First-principles data

O_i near the a-HfO2/a-In2O3 interface, inside the amorphous HfO2 film, 3.0 Å off interface 2, 0 state bonded to 3 hafnium and 1 oxygen, -2 state bonded to 3 hafnium by DFT (r2SCAN) (remark: one site in one model; the same calculation in HSE06 missed its lab check) -> ε(0/-2) − E_VBM, a-In2O3 1.07 eV